Calculated properties

Crystal; Space group; Method; Result; measured
Ga2NP; Pmm2; r²SCAN; "density 4.986 g/cm³; mean distance to the nearest neighbour 2.075 Å; lattice constant a 3.515 Å; lattice constant b 10.77 Å; lattice constant c 4.867 Å; mean distance from the Ga site to its first shell of neighbours 2.116 Å"; -
NiWB2; Pm; r²SCAN; "density 11.81 g/cm³; mean distance to the nearest neighbour 2.031 Å; mean distance from W to its 7 nearest neighbours 2.277 Å; mean distance from Ni to its 7 nearest neighbours 2.246 Å"; -
Ti6Al2C; Fm-3m; r²SCAN; "density 4.212 g/cm³; mean distance to the nearest neighbour 2.278 Å; lattice constant a 8.227 Å; mean distance from the C site to its 6 nearest neighbours 2.097 Å"; -
Sc3Ni2Cd; P4/mmm; PBEsol; "density 5.881 g/cm³; mean distance to the nearest neighbour 2.757 Å; lattice constant a 3.148 Å; lattice constant c 10.39 Å; mean distance from the Cd site to its 14 nearest neighbours 3.168 Å"; -
AgNaCdSiS4; I-4; r²SCAN; "density 3.584 g/cm³; mean distance to the nearest neighbour 2.313 Å; lattice constant a 5.516 Å; lattice constant c 12.17 Å; mean distance from the Na site to its 4 nearest neighbours 2.674 Å"; -
TiSnO4; I41md; HSE06; "density 5.712 g/cm³; mean distance to the nearest neighbour 1.963 Å; lattice constant a 6.600 Å; lattice constant c 6.155 Å; mean distance from Sn to its 6 nearest neighbours 2.049 Å; mean distance from Ti to its 6 nearest neighbours 1.969 Å"; -
B2CTe; I-42d; r²SCAN; "density 5.808 g/cm³; mean distance to the nearest neighbour 1.855 Å; lattice constant a 4.586 Å; lattice constant c 8.768 Å; mean distance from the Te site to its 4 nearest neighbours 2.295 Å"; -
lithium manganese dioxide; P2/c; PBEsol; "density 4.345 g/cm³; mean distance to the nearest neighbour 1.930 Å; lattice constant a 2.767 Å; lattice constant b 5.683 Å; lattice constant c 5.336 Å; β of the conventional cell 121.2 °"; LiMnO2 (orthorhombic, Pmmn): density 4.2 g/cm³
Ta3V; P2/m; r²SCAN; "density 14.52 g/cm³; mean distance to the nearest neighbour 2.770 Å; lattice constant a 2.830 Å; lattice constant b 4.545 Å; lattice constant c 5.360 Å; β of the conventional cell 100.0 °"; -
Ti6Ga2O; P-3m1; r²SCAN; "density 5.569 g/cm³; mean distance to the nearest neighbour 2.246 Å; lattice constant a 5.721 Å; lattice constant c 4.657 Å; mean distance from the Ga site to its 12 nearest neighbours 2.848 Å"; -
BaNiPF; P4/nmm; r²SCAN; "density 5.454 g/cm³; mean distance to the nearest neighbour 2.434 Å; lattice constant a 4.066 Å; lattice constant c 9.061 Å; mean distance from the Ni site to its 4 nearest neighbours 2.259 Å"; -
HfIn2Al; I-4m2; r²SCAN; "density 8.852 g/cm³; mean distance to the nearest neighbour 2.936 Å; lattice constant a 4.152 Å; lattice constant c 9.469 Å; mean distance from the Hf site to its 12 nearest neighbours 3.078 Å"; -